Simulation summary

cleavage of the Sc–N bond by aqueous HF2⁻ in the Sc(OH)2(H2O)-NHSc(OH)2(H2O) cluster model of ScN, 3 further explicit waters, etchant at 1 mol/L, a path on which the metal first binds the new group by LC-ωPBE-D3(BJ)/SMD//B3LYP-D4 (remark: this method missed its lab check; the change with temperature is unreliable; the metal has fewer neighbors than in many solids, so may react far more easily than its film; the metal may hold too few waters; ωB97M-V's barriers on metals are below measured ones; forms with a further bridge, which can be much lower, were left out) → log10 of the Eyring rate per bond in s⁻¹ (80 °C, 1 mol/L of etchant) 6.0
the aqueous cleavage of the Ge-Si bond of Ge(SiH3)(OH)2-SiH3 (a cluster model of SiGe) by OH⁻, 4 further explicit waters, etchant at 1 mol/L, associative path by PBE0-D3(BJ)/SMD//B3LYP-D4 (remark: this method missed its lab check; the change with temperature is unreliable; ωB97M-V's barriers for Ge and SiGe are far above those from measured etch rates) → log10 of the Eyring rate per bond in s⁻¹ (80 °C, 1 mol/L of etchant) 0.4
aqueous cleavage of the Hf-O bond of Hf(OSiH3)2(OH)-OSiH3 (a cluster model of a silicate of Hf) by water, 3 further explicit waters, in pure water, hydrolysis by ωB97M-V/C-PCM//B3LYP-D4 (remark: this method missed its lab check; the change with temperature is unreliable; the metal has fewer neighbors than in many solids, so may react far more easily than its film; the metal may hold too few waters; ωB97M-V's barriers on metals are below measured ones; forms with a further bridge, which can be much lower, were left out) → log10 of the Eyring rate per bond in s⁻¹ (80 °C, in pure water) 1.5, log10 of the Eyring rate per bond in s⁻¹ (160 °C, in pure water) 3.5
the aqueous oxidation of the Al-As bond of AlCl2(H2O)-AsH2 (a cluster model of AlAs) by Br2, 3 further explicit waters, etchant at 1 mol/L, multistep oxidation by r²SCAN-D4/SMD//B3LYP-D4 (remark: this method missed its lab check; the change with temperature is unreliable; rough, as its top isn't a saddle; the metal has fewer neighbors than in many solids, so may react far more easily than its film; the metal may hold too few waters; ωB97M-V's barriers on metals are below measured ones) → log10 of the Eyring rate per bond in s⁻¹ (80 °C, 1 mol/L of etchant) 12.5
rupture of the Si–Si bond in SiH(SiH3)(OH)-SiH3 (a cluster representing silicon) by hydrolysis in aqueous medium with NH3 as promoter, 3 further explicit waters, etchant at 1 mol/L, associative path by LC-ωPBE-D3(BJ)/SMD//B3LYP-D4 (remark: this method missed its lab check; the change with temperature is unreliable) → log10 of the Eyring rate per bond in s⁻¹ (80 °C, 1 mol/L of etchant) 1.5
acid hydrolysis of the Si–Si bond in the silicon cluster model SiH2F-SiH3 by H3O⁺ in aqueous solution, 3 further explicit waters, etchant at 1 mol/L, associative path by ωB97M-V/C-PCM//B3LYP-D4 (remark: this method missed its lab check; the change with temperature is unreliable; probably too high, as the hydronium must stay beside the bond) → log10 of the Eyring rate per bond in s⁻¹ (80 °C, 1 mol/L of etchant) -14.9, log10 of the Eyring rate per bond in s⁻¹ (160 °C, 1 mol/L of etchant) -11.6
the aqueous cleavage of the Ti-N bond of Ti(OH)3-NHTi(OH)3 (a cluster model of the oxidised surface of a nitride of Ti) by H2SO4, 3 further explicit waters, etchant at 1 mol/L, its parts already together, a path on which the metal first binds the new group by PBE0-D3(BJ)/SMD//B3LYP-D4 (remark: this method missed its lab check; the change with temperature is unreliable; the metal has fewer neighbors than in many solids, so may react far more easily than its film; the metal may hold too few waters; ωB97M-V's barriers on metals are below measured ones; forms with a further bridge, which can be much lower, were left out) → log10 of the Eyring rate per bond in s⁻¹ (80 °C, 1 mol/L of preassociated etchant) 8.0, log10 of the Eyring rate per bond in s⁻¹ (160 °C, 1 mol/L of preassociated etchant) 9.2
the aqueous oxidation of the Si-Si bond of SiH(SiH3)2-SiH3 (a cluster model of silicon) by HO2⁻, 4 further explicit waters, etchant at 1 mol/L, multistep oxidation by r²SCAN-D4/SMD//B3LYP-D4 (remark: this method missed its lab check; the change with temperature is unreliable) → log10 of the Eyring rate per bond in s⁻¹ (80 °C, 1 mol/L of etchant) 6.2
the aqueous cleavage of the Si-O bond of Si(OH)3-OH by HF2⁻, 6 further explicit waters, etchant at 1 mol/L, associative path by ωB97M-V/C-PCM//B3LYP-D4 (remark: this method missed its lab check; the change with temperature is unreliable) → log10 of the Eyring rate per bond in s⁻¹ (80 °C, 1 mol/L of etchant) 3.2
aqueous Zr-O scission with H3PO4 as the etching species (ZrF3-OZr(OH)3 cluster for ZrO2), 3 further explicit waters, etchant at 1 mol/L, a path on which the metal first binds the new group by PBE0-D3(BJ)/SMD//B3LYP-D4 (remark: this method missed its lab check; the change with temperature is unreliable; the metal has fewer neighbors than in many solids, so may react far more easily than its film; the metal may hold too few waters; ωB97M-V's barriers on metals are below measured ones; forms with a further bridge, which can be much lower, were left out) → log10 of the Eyring rate per bond in s⁻¹ (80 °C, 1 mol/L of etchant) 5.6, log10 of the Eyring rate per bond in s⁻¹ (160 °C, 1 mol/L of etchant) 7.1
the aqueous cleavage of the Al-N bond of Al(OH)2(H2O)-NH2 (a cluster model of AlN) by water, 3 further explicit waters, in pure water, hydrolysis by r²SCAN-D4/SMD//B3LYP-D4 (remark: this method missed its lab check; the change with temperature is unreliable; the metal has fewer neighbors than in many solids, so may react far more easily than its film; the metal may hold too few waters; ωB97M-V's barriers on metals are below measured ones) → log10 of the Eyring rate per bond in s⁻¹ (80 °C, in pure water) 7.7, log10 of the Eyring rate per bond in s⁻¹ (160 °C, in pure water) 7.3
cleavage of the Ge-Ge linkage in Ge(OGeH3)2(GeH3)-GeH3, a cluster model of Ge beneath its native oxide, by aqueous HF2⁻, 3 further explicit waters, etchant at 1 mol/L, direct path with no adduct by PBE0-D3(BJ)/SMD//B3LYP-D4 (remark: this method missed its lab check; the change with temperature is unreliable; ωB97M-V's barriers for Ge and SiGe are far above those from measured etch rates) → log10 of the Eyring rate per bond in s⁻¹ (80 °C, 1 mol/L of etchant) -7.3
wet chemical oxidation of the Ge-Si bond in SiGe (cluster model Ge(SiH3)(OH)F-SiH3) by aqueous H2O2, 3 further explicit waters, etchant at 1 mol/L, multistep oxidation by r²SCAN-D4/SMD//B3LYP-D4 (remark: this method missed its lab check; the change with temperature is unreliable; rough, as its top isn't a saddle; ωB97M-V's barriers for Ge and SiGe are far above those from measured etch rates) → log10 of the Eyring rate per bond in s⁻¹ (80 °C, 1 mol/L of etchant) 2.7
aqueous cleavage of the Si-Si bond of SiH-Si at a corner of a ten-atom cage cut from silicon and capped with H, as on a (111) face (a cluster model of silicon) by acid hydrolysis with H3O⁺, 3 further explicit waters, etchant at 1 mol/L, direct path with no adduct by ωB97M-V/C-PCM//B3LYP-D4 (remark: this method missed its lab check; the change with temperature is unreliable; probably too high, as the hydronium must stay beside the bond) → log10 of the Eyring rate per bond in s⁻¹ (80 °C, 1 mol/L of etchant) -18.9, log10 of the Eyring rate per bond in s⁻¹ (160 °C, 1 mol/L of etchant) -14.8
cleavage of the Si–O bond by aqueous OH⁻ in the Si(OH)F2-OSiH3 cluster model of SiO2, 1 further explicit water, etchant at 1 mol/L, associative path by ωB97M-V/C-PCM//B3LYP-D4 (remark: this method missed its lab check; the change with temperature is unreliable; with so few waters the barrier may be far off) → log10 of the Eyring rate per bond in s⁻¹ (80 °C, 1 mol/L of etchant) 3.9
aqueous Sc-N scission with HF as the etching species (Sc(OH)F(H2O)-NHSc(OH)2(H2O) cluster for ScN), 3 further explicit waters, etchant at 1 mol/L, a path on which the metal first binds the new group by r²SCAN-D4/SMD//B3LYP-D4 (remark: this method missed its lab check; the change with temperature is unreliable; the metal has fewer neighbors than in many solids, so may react far more easily than its film; the metal may hold too few waters; ωB97M-V's barriers on metals are below measured ones; forms with a further bridge, which can be much lower, were left out) → log10 of the Eyring rate per bond in s⁻¹ (80 °C, 1 mol/L of etchant) 7.1
Si-Si bond cleavage by aqueous OH⁻ at SiH2-SiH2 in the SiH2(SiH2)4 ring cluster model of amorphous silicon, 3 further explicit waters, etchant at 1 mol/L, associative path by DLPNO-CCSD(T)/CBS//B3LYP-D4 plus ωB97M-V/SMD solvation (remark: this method missed its lab check; the change with temperature is unreliable) → log10 of the Eyring rate per bond in s⁻¹ (80 °C, 1 mol/L of etchant) 2.8
B–O bond cleavage in BF2-OSi(OH)3 (a borosilicate glass cluster model) by H2F3⁻ in aqueous solution, 3 further explicit waters, etchant at 1 mol/L, associative path by LC-ωPBE-D3(BJ)/SMD//B3LYP-D4 (remark: this method missed its lab check; the change with temperature is unreliable) → log10 of the Eyring rate per bond in s⁻¹ (80 °C, 1 mol/L of etchant) -0.8
the aqueous cleavage of the Si-C bond of SiF3-CH2Si(OH)3 (a cluster model of SiC or SiCO) by HF2⁻, 3 further explicit waters, etchant at 1 mol/L, associative path by LC-ωPBE-D3(BJ)/SMD//B3LYP-D4 (remark: this method missed its lab check; the change with temperature is unreliable) → log10 of the Eyring rate per bond in s⁻¹ (80 °C, 1 mol/L of etchant) -4.6
the aqueous cleavage of the Si-Si bond of SiF-Si at a corner of a ten-atom cage cut from silicon and capped with H, as on a (111) face (a cluster model of silicon) by HF2⁻ with NH4⁺, 3 further explicit waters, etchant at 1 mol/L, its parts already together, associative path by PBE0-D3(BJ)/SMD//B3LYP-D4 (remark: this method missed its lab check; the change with temperature is unreliable) → log10 of the Eyring rate per bond in s⁻¹ (80 °C, 1 mol/L of preassociated etchant) -2.5
the aqueous cleavage of the Ta-O bond of TaO(OH)2-OTaO(OH)2 (a cluster model of Ta2O5) by acid hydrolysis with H3O⁺, 6 further explicit waters, etchant at 1 mol/L, hydrolysis by ωB97M-V/C-PCM//B3LYP-D4 (remark: this method missed its lab check; the change with temperature is unreliable; the metal has fewer neighbors than in many solids, so may react far more easily than its film; the metal may hold too few waters; ωB97M-V's barriers on metals are below measured ones; forms with a further bridge, which can be much lower, were left out) → log10 of the Eyring rate per bond in s⁻¹ (80 °C, 1 mol/L of etchant) 0.1, log10 of the Eyring rate per bond in s⁻¹ (160 °C, 1 mol/L of etchant) 2.5
H2O2-driven In–As bond oxidation involving H3O⁺ in aqueous medium for a cluster mimicking InAs (In(OH)2(H2O)-AsH2), 3 further explicit waters, etchant at 1 mol/L, its parts already together, multistep oxidation by PBE0-D3(BJ)/SMD//B3LYP-D4 (remark: this method missed its lab check; the change with temperature is unreliable; B3LYP-D4 and ωB97M-V disagree, so the saddle may be misplaced; the metal has fewer neighbors than in many solids, so may react far more easily than its film; the metal may hold too few waters; ωB97M-V's barriers on metals are below measured ones) → log10 of the Eyring rate per bond in s⁻¹ (80 °C, 1 mol/L of preassociated etchant) -0.1
aqueous Si-N acid hydrolysis of Si(NH2)2(OH)-NHSiH3 (SiN cluster model) with H3O⁺, 1 further explicit water, etchant at 1 mol/L, associative path by PBE0-D3(BJ)/SMD//B3LYP-D4 (remark: this method missed its lab check; the change with temperature is unreliable; probably overstates the barrier, as another protonated group would leave first; with so few waters the barrier may be far off; ωB97M-V's Si-N barriers are far below those from measured etch rates) → log10 of the Eyring rate per bond in s⁻¹ (80 °C, 1 mol/L of etchant) -0.3, log10 of the Eyring rate per bond in s⁻¹ (160 °C, 1 mol/L of etchant) 1.8
the aqueous cleavage of the Si-O bond of Si(OSiH3)2F-OSiH3 (a cluster model of SiO2) by water (helped by H3PO4), 3 further explicit waters, etchant at 1 mol/L, associative path by ωB97M-V/C-PCM//B3LYP-D4 (remark: this method missed its lab check; the change with temperature is unreliable) → log10 of the Eyring rate per bond in s⁻¹ (80 °C, 1 mol/L of etchant) 0.5, log10 of the Eyring rate per bond in s⁻¹ (160 °C, 1 mol/L of etchant) 0.6
HCl-mediated oxidation of the Ge-H linkage of cluster GeH(SiH3)2-H (SiGe model) by H2O2 in H2O, 3 further explicit waters, etchant at 1 mol/L, its parts already together, one-step oxidation by r²SCAN-D4/SMD//B3LYP-D4 (remark: this method missed its lab check; the change with temperature is unreliable; B3LYP-D4 and ωB97M-V disagree, so the saddle may be misplaced; ωB97M-V's barriers for Ge and SiGe are far above those from measured etch rates) → log10 of the Eyring rate per bond in s⁻¹ (80 °C, 1 mol/L of preassociated etchant) 0.3
the aqueous oxidation of the Ge-Si bond of GeH2(SiH3)-SiH3 (a cluster model of SiGe) by Br2, 3 further explicit waters, etchant at 1 mol/L, one-step oxidation by PBE0-D3(BJ)/SMD//B3LYP-D4 (remark: this method missed its lab check; the change with temperature is unreliable; ωB97M-V's barriers for Ge and SiGe are far above those from measured etch rates) → log10 of the Eyring rate per bond in s⁻¹ (80 °C, 1 mol/L of etchant) -0.6
silicon–chlorine bond cleavage by HF in aqueous media on a halogen-etched silicon surface modeled as a Si(SiH3)3–Cl cluster, 6 further explicit waters, etchant at 1 mol/L, associative path by ωB97M-V/C-PCM//B3LYP-D4 (remark: this method missed its lab check; the change with temperature is unreliable; rough, as its top isn't a saddle) → log10 of the Eyring rate per bond in s⁻¹ (80 °C, 1 mol/L of etchant) 5.9
oxidation by H2O2(aq) combined with F⁻ of the germanium-silicon bond in the Ge(SiH3)2(OH)-SiH3 cluster used to model SiGe, 3 further explicit waters, etchant at 1 mol/L, its parts already together, multistep oxidation by PBE0-D3(BJ)/SMD//B3LYP-D4 (remark: this method missed its lab check; the change with temperature is unreliable; ωB97M-V's barriers for Ge and SiGe are far above those from measured etch rates) → log10 of the Eyring rate per bond in s⁻¹ (80 °C, 1 mol/L of preassociated etchant) 1.7
Ge–O bond-breaking reaction in aqueous HF2⁻ etching of SiGe oxide, modeled by the Ge(OH)F2-OSiH3 cluster, 3 further explicit waters, etchant at 1 mol/L, associative path by PBE0-D3(BJ)/SMD//B3LYP-D4 (remark: this method missed its lab check; the change with temperature is unreliable) → log10 of the Eyring rate per bond in s⁻¹ (80 °C, 1 mol/L of etchant) 6.7
aqueous Si(GeH3)(OH)2-GeH3 + F⁻ reaction (Si–Ge cleavage, SiGe cluster model), 1 further explicit water, etchant at 1 mol/L, associative path by LC-ωPBE-D3(BJ)/SMD//B3LYP-D4 (remark: this method missed its lab check; the change with temperature is unreliable; with so few waters the barrier may be far off; ωB97M-V's barriers for Ge and SiGe are far above those from measured etch rates) → log10 of the Eyring rate per bond in s⁻¹ (80 °C, 1 mol/L of etchant) 9.4
the aqueous cleavage of the Si-N bond of SiF3-N(SiH3)2 (a cluster model of silicon nitride) by HF, 2 further explicit waters, etchant at 1 mol/L, associative path by PBE0-D3(BJ)/SMD//B3LYP-D4 (remark: this method missed its lab check; the change with temperature is unreliable; ωB97M-V's Si-N barriers are far below those from measured etch rates) → log10 of the Eyring rate per bond in s⁻¹ (80 °C, 1 mol/L of etchant) 6.0
Si-Si bond-breaking attack of HF2⁻(aq) on the SiH(SiH3)2-SiH3 cluster model of silicon, 2 further explicit waters, etchant at 1 mol/L, associative path by DLPNO-CCSD(T)/CBS//B3LYP-D4 plus ωB97M-V/SMD solvation (remark: this method missed its lab check; the change with temperature is unreliable) → log10 of the Eyring rate per bond in s⁻¹ (80 °C, 1 mol/L of etchant) -5.7